DFT results

## an isolated pair of neutral I and Ir atoms, lowest electronic state found, head-on collision, by centre-of-mass energy
scalar-relativistic CCSD(T) results
remark: not checked against measurements
distance of closest approach at 300 eV: 1.021 Å
distance of closest approach at 1000 eV: 0.765 Å
distance of closest approach at 3000 eV: 0.564 Å

## Mg/Hf co-substituted wurtzite GaN with cation-site fractions of 8.33% Mg and 8.33% Hf, zero stress, one Ga40Mg4Hf4N48 SQS supercell, coherent switching path through the planar layered-hexagonal structure
DFT-LDA results
remark: the same calculation in r2SCAN+rVV10 missed its lab check; real films switch at far lower fields
intrinsic coercive field from max. dE/dP along the path, forward switching: 31.1 MV/cm
backward intrinsic coercive field (maximum-slope estimate from the switching path): 29.3 MV/cm